Compound, Symmetry, Theory, Result
TiSc2N3, C2/m, r²SCAN, G-modulus 185 GPa; Young's modulus of elasticity 442 GPa
AlAgP2Se6, C2, r²SCAN+rVV10, theoretical density 4.73 g cm⁻³; energy relative to competing phases -42 meV per atom; cohesive energy per atom 3.40 eV per atom